DFT results

compound; space group; method; result
Hf4MgSe8; R-3m, no. 166; r2SCAN; "root-mean-square Fermi velocity 5.09 10⁵ m/s; ratio of the middle to the lowest plasma frequency 2.2"
Rh3LaB2; P6/mmm, no. 191; r2SCAN; root-mean-square Fermi velocity 5.26 10⁵ m/s
Ni2TiSi2; I4/mmm, no. 139; r2SCAN; root-mean-square Fermi velocity 3.69 10⁵ m/s
D022 Al3Ta; -; r2SCAN; root-mean-square Fermi velocity 3.41 10⁵ m/s